Computed values

compound & space group & theory & result \\
\hline
La8CoNi2Rh & P2/m & DFT (r2SCAN) & magnetisation 0.013 T; spin polarisation at Fermi level 12 % \\
Sc$_{8}$C$_{3}$NS$_{4}$ & R-3m, rhombohedral & DFT (r2SCAN) & nearest neighbours (Sc–C) 2.32 Å; nearest neighbours (Sc–N) 2.33 Å; nearest neighbours (Sc–S) 2.61 Å \\
Bi$_{3}$ScMo$_{2}$O$_{12}$ & C2/c, monoclinic & DFT (r2SCAN) & mean electron effective mass 3.50 m_e \\
K2SeI2Br4 & I4/m & r²SCAN with spin–orbit coupling & valence spin splitting 0.00 meV; valence spin splitting coefficient α 0.00 eV Å; conduction spin splitting 0.00 meV; conduction spin splitting coefficient α 0.00 eV Å \\
beta-KrF$_{2}$ & P4$_{2}$/mnm, tetragonal & r²SCAN+rVV10 & nearest neighbours (Kr–F) 1.90 Å \\
LaInGe & Cmcm & DFT (r2SCAN) & reflectance (450 nm) 53 %; reflectance (550 nm) 51 %; reflectance (633 nm) 50 %; reflectance (650 nm) 50 % \\
Y$_{4}$Co$_{2}$Ga$_{5}$ & P2/m, monoclinic & DFT (r2SCAN) & elastic constant (C46) -0.2 GPa \\
LaMg$_{4}$Ag$_{2}$ & Cmmm, orthorhombic & DFT (r2SCAN) & electrons per atom (filled shells, La 5d) 2.4; band centre from the Fermi level (filled shells, La 5d) -1.63 eV; electrons per atom (filled shells, La 4f) 0.1; band centre from the Fermi level (filled shells, La 4f) -1.33 eV; electrons per atom (filled shells, Ag 4d) 9.8; band centre from the Fermi level (filled shells, Ag 4d) -5.24 eV \\
B2 PdAl & - & DFT (r2SCAN) & reflectance (450 nm) 27 %; reflectance (550 nm) 48 %; reflectance (633 nm) 90 %; reflectance (650 nm) 92 % \\
C13H12N2O4 & P21 & r²SCAN+rVV10 & volume 9 Å³/atom \\
Y$_{5}$GaTe$_{5}$ & C2/m, monoclinic & r²SCAN+rVV10 & elastic constant (C11) 95.1 GPa; elastic constant (C12) 16.6 GPa; elastic constant (C13) 29.7 GPa; elastic constant (C22) 142 GPa; elastic constant (C23) 15.6 GPa; elastic constant (C33) 97.6 GPa \\
MnAl & Pmma & DFT (r2SCAN) & resistivity times mean free path along worst axis 22.7 ×10⁻¹⁶ Ω m² \\
C16H15BrN2O2 & Cc & r²SCAN+rVV10 shifted to the HSE06 gap & calculated onset above band gap 0.00 eV; onset of direct absorption at 10 per μm 2.57 eV; direct absorption at 589 nm 0.00 per μm; efficiency of an ideal solar cell 0.5 μm thick by direct absorption 19.4 % \\
Y$_{2}$FeNpO$_{8}$ & Cmmm, orthorhombic & r²SCAN+U & sizes of spin moments (with spin-orbit coupling, Fe) 3.88 μB \\
2H-SiC & P63mc & r²SCAN with spin–orbit coupling & valence spin splitting 0.00 meV; conduction spin splitting 0.00 meV \\
BiBr2Cl & C2/m & r²SCAN+rVV10 shifted to the HSE06 gap & refractive index at long wavelengths 2.19; electronic permittivity 4.82; refractive index at 589 nm 2.31; birefringence at long wavelengths 0.122; birefringence at 589 nm 0.155; Abbe number 14 \\
Ba6Rh2PBr3 & C2/m & r²SCAN+rVV10 & formation energy -1.4 eV/atom \\
grumiplucite (Bi$_{2}$HgS$_{4}$) & - & r²SCAN+rVV10 shifted to the HSE06 gap & calculated onset above band gap 0.51 eV; onset of direct absorption at 10 per μm 2.71 eV; direct absorption at 589 nm 0.13 per μm; efficiency of an ideal solar cell 0.5 μm thick by direct absorption 13.7 % \\
Sc3PtGa3 & C2/m & DFT (r2SCAN) & formation energy -0.9 eV/atom \\
LiSr$_{2}$Pt$_{2}$Al & Ibam, orthorhombic & DFT (r2SCAN) & quadrupole coupling size (Sr) 11.2 MHz; highest NQR line (Sr) 1.85 MHz \\
C$_{11}$H$_{12}$ClN$_{3}$O & P-1, triclinic & r²SCAN+rVV10 & distance to the next valence band 0.03 eV \\
rubidium tetrachloroplatinate & P4/mmm, tetragonal & r²SCAN+rVV10 & distance to the next valence band 0.00 eV \\
BaZr$_{4}$Te$_{8}$ & R-3m, rhombohedral & r²SCAN+rVV10 & resistivity times mean free path along worst axis 540 ×10⁻¹⁶ Ω m² \\
SrAgGe & P-6m2, hexagonal & DFT (r2SCAN) & plasma frequency 4.41 eV; rms Fermi velocity 7.08 ×10⁵ m/s; resistivity times mean free path 19.3 ×10⁻¹⁶ Ω m²; lowest plasma frequency 3.66 eV; highest plasma frequency 5.61 eV; resistivity times mean free path along best axis 12.1 ×10⁻¹⁶ Ω m² \\